Simulation summary

| Compound | Theory | Remark | q(Rh) (Hirshfeld, product) [e] |
|---|---|---|---|
| gas-phase oxidative addition Rh(EtCp)(CO) + PH3 → RhH(EtCp)(PH2)(CO) | ωB97X-D3(BJ) | - | 0.27 |
| bimolecular oxidative-addition reaction between RhH(PF₃)₃(g) and SiH₂Cl₂(g) producing RhH(SiH₂Cl)Cl(PF₃)₃(g) | ωB97X-D3(BJ) | the path may end in a higher isomer of the product | 0.06 |